DFT results

Na2BeGeSe4 (space group I-4)
functional: r2SCAN
energy spacing of the two uppermost valence bands: 0.50 eV

Sc6IrAl5 (space group Cmmm)
functional: r2SCAN
optical reflectivity R at 450 nm: 52 %
optical reflectivity R at 550 nm: 57 %
optical reflectivity R at 633 nm: 59 %
optical reflectivity R at 650 nm: 59 %

NbPt14Zn (space group P4/mmm)
functional: r2SCAN
real part of the dielectric constant at a wavelength of 633 nm: -20
imaginary part of the dielectric function at 633 nm: 36

Ca6Cu3N5 (space group P42mc)
functional: r2SCAN
electron DOS mass mde: 0.69 mₑ
CB effective density of states at 300 K: 1.4e+19 cm⁻³
energy distance from the lowest conduction band to the next: 0.40 eV
hole effective mass: 6.1 mₑ
valence-band density-of-states effective mass: 6.4 mₑ
effective valence band density of states (300 K): 4e+20 cm⁻³

Sc6Pb5 (space group Ibam)
functional: r2SCAN
average QTAIM charge of Sc: 1.44 e
average QTAIM charge of Pb: -1.72 e

YP3O9 (yttrium metaphosphate) (space group C2221)
functional: r2SCAN
mean atoms-in-molecules (AIM) basin volume for Y: 12.3 Å3
mean atoms-in-molecules (AIM) basin volume for P: 2.8 Å3
mean atoms-in-molecules (AIM) basin volume for O: 15.8 Å3

Mo12FeSi3 (space group Pmmm)
functional: r2SCAN
mean atomic volume: 14.6 Å³/atom

BiAlO3 (space group R-3)
functional: r2SCAN+rVV10
second-order elastic constant C15: 6.6 GPa